| crystal | symmetry | case | theory | remark | formation energy [eV/atom] | expt. |
|---|---|---|---|---|---|---|
| In4Sb3PS4 | Cm | - | GGA-PBEsol | - | -0.30 | - |
| CrRu3 | Pm-3m | - | PET-OMat-S (machine-learned potential) | - | 0.11 | - |
| HfTiPtS6 | Cm | - | DFT-LDA | doubtful: it includes the strain energy of another functional's geometry | -1.17 | - |
| HgZnSSe | P63mc | - | vdW-DF-C09 | - | -0.49 | - |
| Ti4Ga2Sn5Ge | Cm | - | HSE | doubtful: it includes the strain energy of another functional's geometry | -0.25 | - |
| CaRuNi3O8 | R-3m | - | SOGGA11 | doubtful: it includes the strain energy of another functional's geometry | -0.88 | - |
| Au2PdAg | Fm-3m | - | GGA-PBEsol | - | -0.06 | - |
| MoTiTe4 | P2/m | - | GAM | doubtful: it includes the strain energy of another functional's geometry | 0.03 | - |
| RbAlP | C2/m | - | r²SCAN | - | -0.58 | - |
| Nb4Cd3 | I4/mmm | - | r²SCAN | - | 0.22 | - |
| Co4Ge | C2/c | FM ordering | r²SCAN | - | 0.05 | - |
| LaTi2B2 | I4/mmm | - | SCAN | doubtful: it includes the strain energy of another functional's geometry | -0.18 | - |
| Au3Cu | P63/mmc | - | MACE-MPA-0 (machine-learned potential) | - | -0.01 | Au3Cu (phase not stated): formation enthalpy = -16.1 kJ/mol (298 K) |
| Sr4Ni3PdIn4 | Pm | - | GGA-PBEsol | - | -0.35 | - |
| BeMg3S2Se2 | R3m | - | GGA-PBEsol | - | -1.11 | - |
| In5B2N5P2 | R3m | - | rev-vdW-DF2 | - | 0.35 | - |